Simulation summary

WMnPt6 in P4/mmm, neutral Pt vacancy; r²SCAN; change of the net moment by a vacancy 0.00 μB
GaIn₂N₃ in Cmc2₁, neutral N vacancy; r²SCAN; change of the net moment by a vacancy 0.00 μB
orthorhombic samarium aluminate, neutral O vacancy; r²SCAN (remark: 4f moments left out); change of the net moment by a vacancy 0.00 μB
kesterite SnZnAg₂Te₄, neutral Zn vacancy; r²SCAN; change of the net moment by a vacancy 0.00 μB
CdMg₂Se₃ in Cc, neutral Se vacancy; r2SCAN+rVV10; change of the net moment by a vacancy 0.00 μB
NbThC₂ in R3̄m, neutral C vacancy; r²SCAN; change of the net moment by a vacancy 0.00 μB
La₂Sr₂O₅ in Cmce, neutral O vacancy; r²SCAN; change of the net moment by a vacancy 0.00 μB
Zn₆Gd₂Ge₃ in P6̄2m, neutral Zn vacancy; r²SCAN; change of the net moment by a vacancy 0.01 μB
Sc₂GeSe in R3̄m, neutral Se vacancy; r²SCAN; change of the net moment by a vacancy 1.04 μB
Mn2Sc2O7 in Fd-3m, neutral O vacancy; r²SCAN; change of the net moment by a vacancy 2 μB
PdAl3 in P21/m, neutral Pd vacancy; r²SCAN; change of the net moment by a vacancy 0.00 μB
Co₃Ca₅Si₄O₁₆ in P1̄, neutral O vacancy; r²SCAN; change of the net moment by a vacancy 0.00 μB
VP₂O₇ in Fdd2, neutral vanadium vacancy; r2SCAN+U; change of the net moment by a vacancy 1 μB
CrRh5 in Cmmm, neutral Rh vacancy; r²SCAN; change of the net moment by a vacancy 0.41 μB
Mg₃SbN in Pm3̄m, neutral N vacancy; r²SCAN; change of the net moment by a vacancy 0.00 μB
double perovskite barium magnesium tungstate in Fm3̄m, neutral W vacancy; r2SCAN+U; change of the net moment by a vacancy 2 μB
Ga₂BaSe₄ in Fddd, neutral Se vacancy; r2SCAN+rVV10; change of the net moment by a vacancy 0.00 μB
SnCdAg₂Te₂Se₂ in C2, neutral Te vacancy; r2SCAN+rVV10; change of the net moment by a vacancy 0.00 μB
MgNb2O6 in Pbcn, neutral O vacancy; HSE06; change of the net moment by a vacancy 0.00 μB
ilmenite-type CuVO3 in R-3, neutral O vacancy; r2SCAN+rVV10; change of the net moment by a vacancy 2 μB
ZnAg₃Ca₄ in Pmm2, neutral Zn vacancy; r2SCAN+rVV10; change of the net moment by a vacancy 0.00 μB
NiMgGe₂O₆ in R3, neutral Ni vacancy; r2SCAN+U; change of the net moment by a vacancy 0.00 μB
PbAg₂S₃ in Cmc2₁, neutral Ag vacancy; r²SCAN; change of the net moment by a vacancy 0.00 μB
PbBiVO5 in P-1, neutral O vacancy; r²SCAN; change of the net moment by a vacancy 0.00 μB
MnBaLi₃N₃ in R3̄, neutral N vacancy; r²SCAN; change of the net moment by a vacancy 1 μB
Cu₃(AsO₄)₂ (copper arsenate) in P1̄, neutral O vacancy; r²SCAN; change of the net moment by a vacancy 0.00 μB
Ga₂VTi₃N₂ in P3m1, neutral Ga vacancy; r²SCAN; change of the net moment by a vacancy 0.06 μB
UMgBa₂O₆ in Fm3̄m, neutral O vacancy; r²SCAN; change of the net moment by a vacancy 2 μB
AcGaN in R-3m, neutral N vacancy; r²SCAN; change of the net moment by a vacancy 0.00 μB
CoTeO₄ in P2₁/c, neutral O vacancy; r²SCAN; change of the net moment by a vacancy 0.00 μB
Ba6PtTi5O18 in P3m1, neutral O vacancy; r²SCAN; change of the net moment by a vacancy 0.00 μB
InSiS₃ in P3̄1m, neutral S vacancy; HSE06+D3; change of the net moment by a vacancy 0.00 μB